Computed values

crystal, system, method, remark, Bader charge on O in the ground state [e], "final-state Bader charge of O, including the core-hole charge [e]", Bader electrons gained by the adsorbate upon core-hole creation (overestimates the charge transfer)
dried a-SiO₂ slab with a free OH coverage of 1.4 nm⁻² and strained Si exposed at the surface, "O atom (in C3H9HfO3; bonded to C and Hf, and to Si of the surface) of reacted Hf(OMe)4 (split into C3H9HfO3 (on O and Si) and CH3O (on Si)), coverage 0.69 per nm²", r2SCAN on r2SCAN+rVV10 geometries, "one small patch, and a learned potential made the glass; the surface is metastable, as it has a lower form; other products may be lower", -1.38, -0.80, 0.20